First-principles data

Within r2SCAN+rVV10 with HSE06 band edges, a Na2O(111)/SrSb2O6(11-20) stack is found to have an Ev(Na2O) - Ev(SrSb2O6) of 1.14 eV and an Ec(Na2O) - Ec(SrSb2O6) of -0.119 eV.
Within r2SCAN+rVV10 with HSE06 band edges, RbCl(100) covered by TiSe2(0001) (remark: this method failed a lab check: a barrier's change between two metals on one substrate) is found to have a Schottky barrier Φn of 4.62 eV and a Schottky barrier Φp of 1.67 eV.
Within r2SCAN+rVV10, an Ir2Si(001)/body-centered cubic W(110) stack, coincidence cell 2 is found to have an ideal work of separation (W_sep) of 5.00 J m⁻², a shortest film–substrate distance of 2.42 Å and a contact potential difference of 0.0411 eV.
Within r2SCAN+rVV10, Fm-3m Pt(111) on P63/mmc MoTe2(0001) is found to have a shortest film–substrate distance of 2.59 Å and an interface dipole barrier of 1.28 eV.
Within r2SCAN+rVV10 with HSE06 band edges, a ThOS(001)/tetragonal BaTiO3(100) stack, coincidence cell 2 is found to have an Ev(ThOS) - Ev(BaTiO3) of 0.965 eV and an Ec(ThOS) - Ec(BaTiO3) of -0.471 eV.
Zn2V2O7(111) covered by SmRh(100) was studied in r2SCAN+rVV10 with HSE06 band edges (remark: this method failed a lab check: a barrier's change between two metals on one substrate; 4f levels left out), where its Schottky barrier Φn equals 0.340 eV and its Schottky barrier Φp equals 3.11 eV.
Within r2SCAN+rVV10, a Rh2P(100)/InAs(100) stack (remark: this method failed a lab check: work of separation) is found to have an ideal work of separation (W_sep) of 3.22 J m⁻².
Within r2SCAN+rVV10 with HSE06 band edges, the KBr(001) (rock salt type)–NiAl(110) interface is found to have a Schottky barrier Φn of 3.33 eV.
Within DFT-r2SCAN, Ti3V on amorphous ZrO2 (remark: a learned potential made the glass) is found to have a work function of the separated electrode of 3.71 eV and an unrelaxed W_sep of 4.55 J m⁻².
Within r2SCAN+rVV10, the Sc2O3(110) (bixbyite type)–TiN(001) interface (remark: this method failed a lab check: a work of adhesion's change between two substrates) is found to have a separation work of 1.60 J m⁻², a work of adhesion Wad (at most 2γ_metal) of 1.60 J m⁻² and a Young–Dupré contact angle of 95.7 degrees.
Within r2SCAN+rVV10, a cubic GeTe(100)/Cu2CdSiTe4(001) stack is found to have an ideal work of separation (W_sep) of 0.502 J m⁻², a shortest film–substrate distance of 2.54 Å and an interface dipole barrier of -0.0623 eV.
Sr2Si(100) covered by W2C(010) was studied in r2SCAN+rVV10 with HSE06 band edges (remark: this method failed a lab check: a barrier's change between two metals on one substrate), where its Schottky barrier Φn equals 0.209 eV and its Schottky barrier Φp equals 0.583 eV.
Ga2InN3 [Cmc21, No. 36] was studied in DFT-HSE06, where its calculated minimum direct band gap equals 2.20 eV and its calculated band gap with SOC equals 2.20 eV.
Within r2SCAN+rVV10, orthorhombic MgGeN2 [Pna21] is found to have a compression modulus of 165 GPa.
a Ca2Sn(100)/Sr2Si(100) stack was studied in r2SCAN+rVV10, where its ideal work of separation (W_sep) equals 1.49 J m⁻², its shortest film–substrate distance equals 3.13 Å and its interface dipole barrier equals 0.745 eV.
Within r2SCAN+rVV10, R-3m Sb(0001) on R-3 MgTiO3(0001) (remark: this method failed a lab check: work of separation) is found to have an ideal work of separation (W_sep) of 0.365 J m⁻².
Within DFT-r2SCAN, a (51-1) slab of Co2Fe8Ga [C2/m, No. 12] is found to have a work function of 4.8 eV.
ThCu2P2(10-11) covered by YB2(11-20) was studied in r2SCAN+rVV10 with HSE06 band edges (remark: this method failed a lab check: a barrier's change between two metals on one substrate), where its Schottky barrier Φn equals -0.142 eV and its Schottky barrier Φp equals 0.491 eV.
a ZrSi2(001)/PtO2(010) stack was studied in r2SCAN+rVV10 (remark: this method failed a lab check: work of separation), where its ideal work of separation (W_sep) equals 5.58 J m⁻².
Within r2SCAN+rVV10 with HSE06 band edges, a Rb2Se3(110)/AgScO2(01-12) stack is found to have an Ev(Rb2Se3) - Ev(AgScO2) of 0.874 eV and an Ec(Rb2Se3) - Ec(AgScO2) of -1.10 eV.
Within r2SCAN+rVV10 with HSE06 band edges, a RbHoSe2(10-11)/ZnO(10-10) stack (remark: 4f levels left out) is found to have an Ev(RbHoSe2) - Ev(ZnO) of 1.06 eV and an Ec(RbHoSe2) - Ec(ZnO) of 1.11 eV.
IrSb [P63/mmc] (partner: MgO(001), face: (1 0 1)) was studied in r2SCAN+rVV10, where its r2SCAN+rVV10 work of adhesion to MgO(001) equals 1.23 J m⁻² and its Wad/W_coh with MgO(001) (r²SCAN+rVV10) equals 0.38.
Fm-3m Cu(100) on P-62m SrAs(10-10) was studied in r2SCAN+rVV10, where its shortest film–substrate distance equals 2.46 Å and its interface dipole barrier equals 1.85 eV.
Within r2SCAN+rVV10, a hexagonal GaN(10-10)/Cu2HgSiSe4(110) stack is found to have an ideal work of separation (W_sep) of 0.670 J m⁻², a shortest film–substrate distance of 1.97 Å and an interface dipole barrier of 0.173 eV.